{"formula": "copper zinc tin arsenide CuZnSn2As4", "sg": "I-4", "xc": "r2SCAN+rVV10", "reflectance at 450 nm [%]": 34, "reflectance at 550 nm [%]": 33, "reflectance at 633 nm [%]": 35, "reflectance at 650 nm [%]": 35}
{"formula": "FeNaO6Se2", "sg": "Pnma", "xc": "r2SCAN+U", "dNN(Se–O) [Å]": 1.69, "dNN(Fe–O) [Å]": 1.97, "dNN(Na–O) [Å]": 2.46}
{"formula": "lanthanum nickel telluride La2NiTe", "sg": "R-3m", "xc": "r2SCAN+rVV10", "unscreened plasma energy of the conduction electrons [eV]": 2.12, "smallest principal Drude plasma energy ħω_p [eV]": 1.47, "energy of the lowest-lying plasmon [eV]": 13.26, "αs (opaque sample) [%]": 57, "visible transmittance T_vis at a film thickness of 10 nm [%]": 34, "width of the hyperbolic region [eV]": 0.00}
{"formula": "rubidium cerium dysprosium sulfide Rb4Ce3DyS8", "sg": "R-3m", "xc": "r2SCAN+rVV10", "electron effective mass m* [m_0]": 1.00}
{"formula": "BiLiP2Se6", "sg": "R-3", "xc": "r2SCAN+rVV10", "calculated lowest direct bandgap including spin-orbit interaction [eV]": 1.52}
{"formula": "intermetallic Y3Rh2AuIn3", "sg": "P-62m", "xc": "r2SCAN meta-GGA", "elastic shear modulus [GPa]": 26.7, "Young's modulus [GPa]": 73.7, "Poisson ratio": 0.38, "density [g cm⁻³]": 8.61, "inverse volume compressibility [GPa]": 101, "elastic anisotropy (universal index)": 1.6}
{"formula": "C2H2BNF4", "sg": "P21", "xc": "r2SCAN+rVV10", "heat of formation [eV atom⁻¹]": -1.41}
{"formula": "potassium silver sulfide KAgS", "sg": "Pnma", "xc": "r2SCAN+rVV10", "heat of formation [eV atom⁻¹]": -0.77}